At the r2SCAN level, NaNbSe2 (P63/mmc) shows an electron eff. mass (ab plane) of 0.80 m_e and a me* along c of 0.43 m_e.
At the r2SCAN level, AlNbO4 (Pbcn) shows a me* along c of 0.92 m_e, an electron effective mass me* along the a direction of 1.5 m_e and an electron effective mass along the b axis of 1.9 m_e.
According to r²SCAN+U, tetragonal FeCr2O4 has an electron eff. mass (ab plane) of 0.83 m_e and a me* along c of 1.4 m_e.
At the r2SCAN level, Na3LiHf2Se6 (C2/m) shows an electron effective mass along the b axis of 0.51 m_e, an effective mass of electrons at an angle of 13° to [101] of 0.59 m_e and an effective mass of electrons at an angle of 10° to [10−1] of 1.4 m_e.